According to DFT-r2SCAN, Ni2 P4 Sr1 (I4/mmm, no. 139) has a net magnetization of 0.00 Bohr magnetons per atom.
According to DFT-r2SCAN, As1 Hf1 N1 Zn1 (R-3m, no. 166) has a net magnetization of 0.00 Bohr magnetons per atom.
At the DFT-r2SCAN level, Co1 Fe3 Mn3 Ru1 Zr4 (P3m1, no. 156) (remark: the magnetic order is undecided) shows a net magnetization of 0.00 Bohr magnetons per atom.
At the r²SCAN+rVV10 level, Cd3TeI4 (I-4m2) shows a net magnetization of 0.00 Bohr magnetons per atom.
At the r²SCAN+rVV10 level, La3 O2 Sn1 (I4/mmm, no. 139) shows a net magnetization of 0.00 Bohr magnetons per atom.
At the r²SCAN+rVV10 level, B1 C1 Cl3 O2 (P6_3/mmc, no. 194) shows a net magnetization of 0.00 Bohr magnetons per atom.
At the DFT-HSE06 level, BiGaTeO6 (P312) shows a net magnetization of 0.00 Bohr magnetons per atom.
According to DFT-r2SCAN, B2 K1 Ta8 Te8 (Cm, no. 8) has a net magnetization of 0.00 Bohr magnetons per atom.
According to DFT-r2SCAN, Cd1 P2 (Pna2_1, no. 33) has a net magnetization of 0.00 Bohr magnetons per atom.
According to DFT-r2SCAN, Sr6Ge2OS (P21/c) has a net magnetization of 0.00 Bohr magnetons per atom.
According to r²SCAN+rVV10, TlF3·H2O (C2/m) has a net magnetization of 0.00 Bohr magnetons per atom.
At the DFT-r2SCAN level, O12 Si5 Ti1 (P2, no. 3) shows a net magnetization of 0.00 Bohr magnetons per atom.
At the DFT-r2SCAN level, Pt3 W1 (P-6m2, no. 187) shows a net magnetization of 0.00 Bohr magnetons per atom.
At the DFT-r2SCAN level, As1 H1 Si1 (P3m1, no. 156) shows a net magnetization of 0.00 Bohr magnetons per atom.
According to r²SCAN+rVV10, Cu9 Ga1 Mg2 Sn4 Te16 (P-42m, no. 111) has a net magnetization of 0.00 Bohr magnetons per atom.
According to r²SCAN+rVV10, LiLu2Te4 (R-3m) has a net magnetization of 0.00 Bohr magnetons per atom.
According to DFT-r2SCAN, Ge3 In2 O10 Zn1 (Amm2, no. 38) has a net magnetization of 0.00 Bohr magnetons per atom.
According to r²SCAN+rVV10, As1 Ca4 Li4 Sb3 (P-62m, no. 189) has a net magnetization of 0.00 Bohr magnetons per atom.
At the DFT-r2SCAN level, Cd1 Ga3 Ge1 Y2 (Cmmm, no. 65) shows a net magnetization of 0.00 Bohr magnetons per atom.
According to DFT-r2SCAN, Al8 Fe3 (C2/c, no. 15) has a net magnetization of 0.00 Bohr magnetons per atom.
According to DFT-r2SCAN, Al2 C5 Lu4 (P2/m, no. 10) has a net magnetization of 0.00 Bohr magnetons per atom.
According to HSEsol, Pr2ZnO4 (P42/ncm) (remark: 4f moments left out) has a net magnetization of 0.00 Bohr magnetons per atom.
According to r²SCAN+rVV10, Na4GeTe4 (P-421c) has a net magnetization of 0.00 Bohr magnetons per atom.
According to r²SCAN+rVV10, Au1 Ba3 I5 (P-6m2, no. 187) has a net magnetization of 0.00 Bohr magnetons per atom.
According to DFT-r2SCAN, Ga1 Nb7 O12 (P1, no. 1) has a net magnetization of 0.00 Bohr magnetons per atom.
According to DFT (LDA), Ir2TaAl (I4/mmm) has a net magnetization of 0.00 Bohr magnetons per atom.
At the DFT-r2SCAN level, O7 Ru1 Y3 (C222_1, no. 20) shows a net magnetization of 0.00 Bohr magnetons per atom.
At the DFT-r2SCAN level, C1 Ti2 (P-3m1, no. 164) shows a net magnetization of 0.00 Bohr magnetons per atom.
At the r²SCAN+rVV10 level, Cs7SbTe2 (Cmc21) shows a net magnetization of 0.00 Bohr magnetons per atom.
According to r²SCAN+rVV10, KTi4O3N2 (P-6m2) has a net magnetization of 0.00 Bohr magnetons per atom.
According to r²SCAN+rVV10, Ag1 Ba1 S3 Y1 (Cmcm, no. 63) has a net magnetization of 0.00 Bohr magnetons per atom.
At the DFT-r2SCAN level, Al2 Ca1 Li2 Mg4 N6 (P-1, no. 2) shows a net magnetization of 0.00 Bohr magnetons per atom.